{"compound": "Ga₃AlAs₄", "space_group": "Amm2", "method": "GW (G₀W₀@PBE)", "computed bandgap energy [eV]": 1.1, "measured": "Ga0.75Al0.25As (alloy, F-43m): band gap = 1.81 eV (film, 300 K, direct, reflectivity)"}
{"compound": "HfSnS₂Se₂", "space_group": "P3m1", "system": "-3.6% biaxial strain in the (0001) plane", "method": "mBJ", "computed bandgap energy [eV]": 0.7}
{"compound": "BPO4", "space_group": "I-4", "system": "at 15 GPa", "method": "r²SCAN+D3(BJ)", "computed bandgap energy [eV]": 8.7}
{"compound": "Sc₄InN₅", "space_group": "R3̄m", "system": "+2% biaxial strain in the (0001) plane", "method": "r2SCAN", "computed bandgap energy [eV]": 0.9}